DFT results

Si on Al's site next to Ti on Al's site in alpha-Al2O3 (space group R-3c) was studied in HSE06 (remark: some electrons of Si_Al(-2) may be the host's own), where its E_bind for Si_Al²⁻ + Ti_Al⁻ → (Si_Al–Ti_Al)³⁻ (energy released on pairing) equals -0.08 eV. A (001)-oriented surface of FeAl₂O₄ (iron aluminate) (space group I4₁/amd) (terminated by half a plane of Fe over 2 O) was studied in r2SCAN+U, where its specific surface energy equals 1.53 J m⁻².